DFT results

We ran PBE+D3(BJ) on AlPS₂Se₂ (P4̄, no. 81) and found that its a is 5.860 Å and its unit cell dimension c is 8.690 Å.
We ran PBEsol on HfZr₂Nb₃N₆ (Pm, no. 6) and found that its a is 3.054 Å, its lattice constant b is 5.461 Å and its unit cell dimension c is 8.067 Å.
When cubic silicon nitride is calculated with PBEsol, the a is 7.746 Å, the ρ is 4.009 g/cm³, the mean nearest-neighbour distance is 1.807 Å and the average bond length from Si to its 4 closest atoms is 1.846 Å. Experiment gives it a = 7.738 Å (spinel-type high-pressure modification) and a density of 4.012 g/cm³ (γ (cubic spinel), polycrystal).
We ran r2SCAN on In₄P₂AsSb (Pm, no. 6) and found that its a is 7.498 Å, its lattice constant b is 4.323 Å, its unit cell dimension c is 7.513 Å, its ρ is 5.191 g/cm³, its mean nearest-neighbour distance is 2.605 Å and its β angle of the conventional unit cell is 109.4 °.
When the point defect Sb_Te (site 2 of 6) in HfZrSeTe₃ (P3m1, no. 156) (1 in 18) is calculated with PBE+D3(BJ), the a is 3.823 Å, the unit cell dimension c is 25.71 Å, the ⟨d⟩ from the doped site to its 3 NNs is 2.870 Å and the relative change in volume per atom is -0.544 %.
We ran r2SCAN on GeSn₅N₈ (F4̄3m, no. 216) and found that its a is 8.918 Å.
We ran PBE on Al substituting for Sn in Mn2HgSn (Pmmm) (1 in 8) and found that its a is 3.079 Å, its lattice constant b is 3.799 Å, its unit cell dimension c is 6.062 Å, its ⟨d⟩ from the doped site to its 12 NNs is 2.856 Å and its relative change in volume per atom is -1.703 %.
We ran PBEsol on the point defect Sb_Si in HfSiC₂ (Cmc2₁, no. 36) (under +1.5% of biaxial strain in the (10-10) plane (on the ordered crystal's own axes), 1 in 8) and found that its a is 3.396 Å, its lattice constant b is 5.796 Å, its unit cell dimension c is 10.87 Å, its ⟨d⟩ from the doped site to its 4 NNs is 2.161 Å and its relative change in volume per atom is 1.243 %.
When the point defect Sb_Si (site 6 of 9) in GeSi₃ (Cm, no. 8) (1 in 18) is calculated with PBEsol, the a is 20.27 Å, the lattice constant b is 3.909 Å, the unit cell dimension c is 6.770 Å, the ⟨d⟩ from the doped site to its 4 NNs is 2.581 Å and the relative change in volume per atom is 2.039 %.
We ran PBE on Bi substituting for Ge (next to 3 Se and 3 Te) in Ge3SSeTe (Cm) (under -1.5% of biaxial strain in the (11-20) plane, 1 in 12) and found that its a is 6.841 Å, its lattice constant b is 4.100 Å, its unit cell dimension c is 10.26 Å, its ⟨d⟩ from the doped site to its 6 NNs is 3.056 Å and its relative change in volume per atom is 1.697 %.
When Sn2CGe (R3m) is calculated with PBE, the a is 3.967 Å and the unit cell dimension c is 20.11 Å.
When HfZrTaN₃ (I4mm, no. 107) is calculated with r2SCAN, the a is 3.180 Å, the unit cell dimension c is 13.58 Å, the ρ is 11.92 g/cm³, the mean nearest-neighbour distance is 2.210 Å and the average bond length from Ta to its 6 closest atoms is 2.265 Å.
When Cd substituting for Ga (next to 4 N) in Ga4N2PAs (P3m1) (25% Cd) is calculated with PBE, the a is 3.601 Å, the unit cell dimension c is 12.66 Å, the ⟨d⟩ from the doped site to its 4 NNs is 2.259 Å and the relative change in volume per atom is 6.655 %.
When the point defect Cl_S (site 1 of 5) in a sheet of TiSn₄S₁₀ (10% Cl) is calculated with PBEsol, the a is 3.592 Å, the lattice constant b is 31.96 Å, the separation of the outermost nuclei along the surface normal is 3.024 Å, the ⟨d⟩ from the doped site to its 3 NNs is 2.648 Å and the ΔA_atom/A_atom is 2.057 %.
When the point defect P_O in BaReO₃ (Pm3̄m, no. 221) (1 in 24) is calculated with r2SCAN, the a is 4.071 Å, the ⟨d⟩ from the doped site to its 2 NNs is 2.105 Å and the relative change in volume per atom is 2.824 %.
We ran PBE on Sn₃Ge₈Si₃ (Cm, no. 8) and found that its a is 13.78 Å, its lattice constant b is 4.148 Å, its unit cell dimension c is 12.54 Å, its ρ is 4.758 g/cm³, its mean nearest-neighbour distance is 2.496 Å and its β angle of the conventional unit cell is 95.99 °.